Computed values

Crystal, Symmetry, Theory, Mean atomic volume [Å³/atom]
Bi(N3)3, P-1, r2SCAN+rVV10, 13.4